BaCaMgTeO₆ (space group F4̄3m) by PBE+D3(BJ) → electron band mass 0.33 mₑ
Ti₂Sn₃O₁₀ (space group Cmmm) by DFT (PBE) → polycrystalline longitudinal sound velocity 7.369 km s⁻¹, vt (polycrystal) 4.037 km s⁻¹, Debye temperature from elastic constants 588.5 K